crystal & symmetry & method & harmonic average of the effective mass of holes over crystal directions [m_e] \\
\hline
La3Y3Ta2O14 & Pm & r²SCAN & 1.992 \\